Simulation summary

[DD-PBE0 on HSE06 geometries] w-AlN, carbon-on-nitrogen substitution paired with a sulfur-on-nitrogen substitution, charge +1, spin 1/2, about Cs symmetry, nucleus: Al with 3 N at 1.87 to 1.89 Å and 1 C at 2.03 Å, 2.03 Å from the atom with the most spin: ²⁷Al C_Q = 9.29 MHz, Voronoi spin population of the atom = 0.071 electrons
[PBEsol on HSE06 geometries] α-Al2O3 (space group R-3c), C on Al's site next to Mg on Al's site, charge +1, spin 1/2, about C1 symmetry, nucleus: Al with 6 O at 1.86 to 1.96 Å, 1.91 Å from the atom with the most spin: ²⁷Al C_Q = 2.18 MHz, Voronoi spin population of the atom = -0.004 electrons
[PBEsol on HSE06 geometries] ordered Hf0.5Zr0.5O2 (space group Pc, No. 7), aluminum-on-hafnium substitution paired with an aluminum-on-zirconium substitution, polar orthorhombic phase, Hf and Zr in alternate (001) planes, charge -1, spin 1/2, about C1 symmetry, nucleus: Al with 6 O at 1.90 to 2.16 Å, part of the defect, 4.28 Å from the atom with the most spin (remark: this charge is never the stable one): ²⁷Al C_Q = 3.27 MHz, Voronoi spin population of the atom = 0.000 electrons